DFT results

compound, space group, method, remark, DOS within ~0.4 eV of EF [states/eV per atom]
Ba2Ga3Si, P6/mmm, optPBE-vdW, -, 0.493
Ge7Pb2Si3, P3m1, optB88-vdW, -, 0.182
Pd2TiZn, I4/mmm, HSE06 hybrid DFT, -, 0.408
CoMn3, Pm-3m, r2SCAN meta-GGA, doubtful, 1.290